* Al2GaIn3Te6 (Cm): rev-vdW-DF2 ΔH_mix relative to Ga2AlTe3 (C2/m) and In2AlTe3 (C2/m) 8.359 meV/atom